Task: estimate the r2SCAN result for Al3ZnSc3Si2 (space group No. 189).
Answer: unscreened free-electron (Drude) plasma energy 3.36 eV, minimum Drude plasma frequency over polarization directions 2.80 eV, energy of the lowest-lying plasmon 15.65 eV, fraction of incident sunlight absorbed by an opaque specimen 44 %, T_vis of a 10 nm film 16 % and width of the energy range where the principal components of Re ε differ in sign 0.00 eV

Task: estimate the r2SCAN result for CuCeRb2F8 (space group No. 2).
Answer: magnetisation μ_0M 0.059 T

Task: estimate the r2SCAN result for Ga3Ag3Mg2 (space group No. 47).
Answer: unscreened free-electron (Drude) plasma energy 7.88 eV, minimum Drude plasma frequency over polarization directions 7.50 eV, energy of the lowest-lying plasmon 11.62 eV, −Re(ε)/Im(ε) at a wavelength of 633 nm 1.0, fraction of incident sunlight absorbed by an opaque specimen 18 % and T_vis of a 10 nm film 19 %

Q: What does r2SCAN give for WCo2Rh (space group Cmcm)?
A: The ω_p is 2.94 eV, the r.m.s. Fermi speed is 2.89 ×10⁵ m/s, the resistivity–mean free path product (ρλ) is 18.3 ×10⁻¹⁶ Ω m², the min. plasma freq. is 2.79 eV, the highest plasma frequency ω_p in any direction is 3.08 eV and the ρλ product along the best axis is 16.9 ×10⁻¹⁶ Ω m².